Computed values

| Formula | Symmetry | Case | Theory | ΔE_sub [eV] |
|---|---|---|---|---|
| Ba2TaRuO6 | Cmmm | F substituting for O (next to 2 Ru), 1 in 18 | HSE06 | -1.19 |